Simulation summary

Formula, Symmetry, Method, Result
manganese disulfide, C2/m, r²SCAN+rVV10, nearest neighbours (Mn–S) 2.33 Å
Sr₅YSe₆, C2/m, r²SCAN+rVV10, bulk modulus 52 GPa
K₂LiCuF₆, Fm3̄m, HSE06 hybrid DFT, computed least direct gap 4.03 eV
Ca₂Pd₆Bi, C2/m, r2SCAN meta-GGA, states at Fermi level with spin-orbit coupling 0.44 per eV per atom
K₃BeF₅, I4/mcm, r2SCAN meta-GGA, shear modulus 20.5 GPa; Young's modulus 51.7 GPa; Poisson ratio 0.26; density 2.73 g/cm³; hydrostatic bulk modulus 36.1 GPa; universal anisotropy index 0.28
SrMg₆In₂, P4/mmm, r2SCAN meta-GGA, permittivity at 633 nm (ε1) -20; permittivity at 633 nm (ε2) 21
Ag3WCl8, C222, r²SCAN+U+rVV10, mean Bader charge (Ag) 0.60 e; mean Bader charge (W) 2.35 e; mean Bader charge (Cl) -0.52 e
Ba2Co2P2N, C2/m, r2SCAN meta-GGA, formation energy -0.79 eV per atom